DFT results

- tetragonal Ca5Ge3H (space group No. 140): PBE+D3(BJ) formation energy -0.7 eV per atom